Computed values

With PET-MAD-S 1.6 (machine-learned potential), we obtain for AuCu3-type ThSn$_3$ ((001) plane strained biaxially by -2%) a minimum optical phonon frequency ω$_{min}$ at the Γ point (imaginary modes negative) of 57.43 1/cm.
In experiments on CdTe (F-43m), the shear modulus is 14.2 GPa and the Debye temperature is 160 K (calorimetric, limit T to 0 K). In experiments on CdTe (zincblende, F-43m), the Young's modulus is 37 GPa, the Poisson's ratio is 0.41, the longitudinal speed of sound is 3.35 km/s and the transverse speed of sound is 1.7 km/s (300 K). Calculations on hexagonal CdTe (P6$_4$22, no. 181) with revPBE yield an arithmetic mean of the Voigt and Reuss shear moduli of 16.92 GPa, an E$_{VRH}$ of 44.50 GPa, an isotropic Poisson ratio (VRH) of 0.315, a longitudinal sound velocity v$_l$ (polycrystalline) of 3.246 km s⁻¹, a shear sound speed (polycrystalline) of 1.687 km s⁻¹ and a Debye temperature (elastic) of 174.3 K.
Measurements on InSb (F-43m) find a bulk modulus of 46.9 GPa (298 K, adiabatic). Calculations on wurtzite InSb (P6$_3$mc, no. 186) with GGA-PBE yield a B$_0$ of 37 GPa.
With HSE06@PBE, we obtain for cubic CsO$_4$Cl (uniaxial strain ε = -1% along [110]) a calculated band gap of 7.21 eV.
With r²SCAN, we obtain for Cr2O3 (R-3c) (-2% biaxial strain in the (10-10) plane) a magnetic moment per atom of 0.00 μB per atom.
With PBE+D3(BJ), we obtain for rhombohedral ZrF (R-3m, no. 166) an average electron speed at the Fermi level of 2.434 10⁵ m/s, a Drude plasma energy ħω_p averaged over directions of 1.508 eV, an ω$_p$ (basal plane) of 1.782 eV, a c-axis Drude plasma frequency of 0.688 eV, an orientationally averaged ρλ figure of merit of 56.84 10⁻¹⁶ Ω m² and a basal-plane ρλ of 43.60 10⁻¹⁶ Ω m².
Calculations on trigonal ordered ZnS$_{0.75}$Se$_{0.25}$ (P3m1, no. 156) ((11-20) plane strained biaxially by +1%) with HSE06@PBE yield a calculated smallest valence-to-conduction band gap at the same k-point of 2.587 eV.
With r2SCAN+D3(BJ), we obtain for monoclinic Zr$_2$As$_3$PS$_{12}$ (Pm, no. 6) (sheared by +1.5% between the [001] and [010] axes) a static dielectric constant of 10.6.
Calculations on cubic ordered Hf$_{0.75}$Zr$_{0.25}$N (Pm-3m, no. 221) with SevenNet-l3i5 (machine-learned potential) yield a volume of 11.8 Å3/atom.
With MACE-MPA-0 (machine-learned potential), we obtain for K2W3O9 (P-3m1) (-1.5% uniaxial strain along [11-20]) a strain energy per atom of 1.839 meV atom⁻¹ and a σ$_{uniaxial}$ (tensile > 0) of -2.930 GPa.
Calculations on trigonal MgGeN$_2$ (P3m1, no. 156) with PET-OMat-S+D3(BJ) (machine-learned potential) yield a volume of 12.0 Å3/atom.
With GGA-PBEsol, we obtain for rhombohedral Zn$_2$HfSnO$_6$ (R3, no. 146) ((0001) plane strained biaxially by -1%) a unit cell dimension a of 5.225 Å, a c of 14.34 Å, a density of 7.698 g/cm³, a mean nearest-neighbor separation of 1.991 Å, a shortest Sn–X distance (X in the first shell) of 2.043 Å and a distance from Sn to its farthest first-shell neighbor of 2.089 Å.
With GW (G0W0@PBE), we obtain for monoclinic Li$_4$InVO$_6$ (Cm, no. 8) ((001) plane strained biaxially by +1%) a calculated band gap of 5.17 eV.
With PET-OMat-S (machine-learned potential), we obtain for monoclinic SnPbSi (Cm, no. 8) (remark: without LO-TO splitting) a highest optical phonon frequency at Γ of 409 1/cm.
Calculations on orthorhombic Si$_2$CN$_4$ (Aea2, no. 41) (ε$_{biax}$ = +2% in the (001) plane, all other strains zero) with GGA-PBE (remark: doubtful) yield an orientationally averaged effective hole mass (harmonic average) of 2.012 m_0.
Calculations on orthorhombic ordered CdS$_{0.25}$Se$_{0.75}$ (Pmm2, no. 25) with PET-OMAD-S (machine-learned potential) (remark: doubtful: it includes the strain energy of another functional's geometry) yield a ΔE$_f$ of -0.38 eV/atom.
In the lab, BaTiO3 (Pm-3m) shows a Young's modulus of 120 GPa (cubic, ceramic, above Tc), a C11 of 214 GPa (cubic), a C12 of 140 GPa (cubic) and a C44 of 108 GPa (cubic, single crystal, paraelectric phase). In the lab, BaTiO3 (P4mm) shows a shear modulus of 37 GPa (298 K). With GGA-PBE, we obtain for cubic BaTiO3 (Pm-3m) an arithmetic mean of the Voigt and Reuss shear moduli of 106.4 GPa, an E$_{VRH}$ of 261.8 GPa, an elastic stiffness c11 of 279.6 GPa, an elastic stiffness c12 of 102.7 GPa and an elastic stiffness c44 of 120.5 GPa.
With GGA-PBEsol, we obtain for tetragonal Cu$_2$FeSnSe$_4$ (I-42m, no. 121) (uniaxial strain ε = -1.5% along [110]) a volume of 22.2 Å3/atom.
With LDA, we obtain for monoclinic In$_2$AlP$_2$As (Cm, no. 8) (uniaxial strain ε = -1% along [010]) a strain energy per atom of 0.736 meV atom⁻¹ and a σ$_{uniaxial}$ (tensile > 0) of -0.987 GPa.
With GGA-PBE, we obtain for tetragonal YSc$_2$InN$_4$ (P4mm, no. 99) a unit cell dimension a of 3.303 Å, a c of 9.395 Å, a density of 5.663 g/cm³ and a mean nearest-neighbor separation of 2.247 Å.
Calculations on rhombohedral HfMoCN (R3m, no. 160) (in the unit cell of TiMoCN) with PW91 yield an electronic DOS in a window of about ±0.2 eV centered on the Fermi energy of 0.329 states/eV per atom and an average electron speed at the Fermi level of 5.999 10⁵ m/s.
Calculations on tetragonal Bi$_2$MnFeO$_6$ (P4/mmm, no. 123) (at 4 GPa) with PW91 yield an electronic DOS in a window of about ±0.2 eV centered on the Fermi energy of 0.372 states/eV per atom, a spin polarization near E$_F$ of -43.01 % and a largest atomic spin magnetic moment of 3.249 Bohr magnetons.
Calculations on tetragonal RuPt (P4/mmm, no. 123) ((001) plane strained biaxially by +0.8%) with LDA yield a volume of 13.9 Å3/atom.
Calculations on monoclinic HfMoV$_2$O$_8$ (P2, no. 3) with RPBE yield a magnetic moment per atom of 0.33 μB per atom.